DFT results

| Compound | Case | Functional | Remark | Most stable defect charge state at the valence-band edge of 4H-SiC [e] | q(EF = EC), 4H-SiC [e] |
|---|---|---|---|---|---|
| interstitial H near the interface of nitrided SiO2 on 4H-SiC(11-20) | 0.2 Å into the 4H-SiC from interface 1, bonded to 1 N at charge +1, bonded to 1 Si at charge -1 | TASK | one site in one model; shallow levels aren't counted | 1 | -1 |